Computed values

formula, space group, functional, remark, result
LaIn2Bi3, Cmmm, r2SCAN+rVV10, -, "optical dielectric constant (real part, 633 nm) -13; ε″(633 nm) 26"
IrY3C4, Immm, DFT (r2SCAN), -, EFG Vzz (C) 2.10 ×10²¹ V/m²; EFG asymmetry parameter η at the C site 0.86
6H-perovskite CaBa3Sb2O9, -, DFT (r2SCAN), -, O 2p orbital occupancy per atom 5.2; band center ε_2p − E_VBM of occupied O states -1.56 eV
HoTbPm2N4, P2/m, hybrid DFT (HSE06), 4f levels left out, "calculated smallest direct band-gap energy Eg,dir 0.68 eV"
NbO2Br, Pnma, r2SCAN+rVV10, -, calculated E_gap 1.97 eV
ThZrGe2O8, I-4m2, DFT (r2SCAN), -, distance between the nearest germanium and oxygen atoms 1.74 Å; distance between the nearest zirconium and oxygen atoms 2.20 Å; distance between the nearest thorium and oxygen atoms 2.30 Å
RuW3Ta6, P21/m, DFT (r2SCAN), -, plasma frequency 4.75 eV; √⟨v_F²⟩ 5.30 ×10⁵ m/s; ρ0 × λ 12.6 ×10⁻¹⁶ Ω m²; plasma frequency along the direction where it is lowest 4.63 eV; max. plasma freq. 4.98 eV; best-axis ρλ 11.5 ×10⁻¹⁶ Ω m²
BiTaTi, P4/nmm, r2SCAN+rVV10, -, single-crystal elastic constant C11 129 GPa; single-crystal elastic constant C12 56.2 GPa; single-crystal elastic constant C13 38.0 GPa; single-crystal elastic constant C33 69.8 GPa; single-crystal elastic constant C44 15.8 GPa; single-crystal elastic constant C66 45.8 GPa